When CaP4 (space group P21/c) is calculated with HSE06, the mean atomic volume is 23.2 Å3/atom.
When N at the O position (2-fold site) in BaVO3Cl (space group Pnma, #62) (1 in 24) is calculated with vdW-DF-C09, the net spin magnetic moment per cell is 1 μ_B and the maximum site-projected spin moment is 0.554 μ_B.
We ran r2SCAN+SOC on CaBe2Ge2-type TbIr2Si2 and found that its electronic density of states near the Fermi level (within about 0.2 eV) is 0.472 states/eV per atom, its maximum site-projected spin moment is 5.837 μ_B and its magnitude of the largest atomic orbital magnetic moment is 0.418 μ_B. Experiment gives TbIr2Si2 (I, I4/mmm) an ordered moment of 8.1 μB (for Tb).
We ran HSE06 on Sr2OsRhO6 (space group R-3, #148) and found that its calculated energy band gap is 1.42 eV.